{"formula": "tetragonal ScHf4N4", "sg": "I4/m", "case": "dilute-limit W incorporation", "xc": "r²SCAN", "enthalpy of solution of W [eV]": 1.67, "W solution enthalpy at saturation [eV]": 1.74, "relaxation volume of the W solute [Å³]": -5.4}
{"formula": "trigonal Hf6CN2", "sg": "P-31m", "case": "dilute-limit W incorporation", "xc": "r²SCAN", "enthalpy of solution of W [eV]": 1.34, "W solution enthalpy at saturation [eV]": 1.53, "relaxation volume of the W solute [Å³]": -7.2}